Compound	Symmetry	System	Theory	Result
CdIn4P4Se	R3m	-	HSE06	theoretical direct gap Eg,dir 1.239 eV
Fe10CoPd	C2/m, #12	+2% uniaxial strain along [010]	PBEsol	magnetic moment per atom 2.27 Bohr magnetons per atom